Formula, Symmetry, Theory, Energy of formation [eV per atom]
ScZrCu2, Fm-3m, r²SCAN, -0.17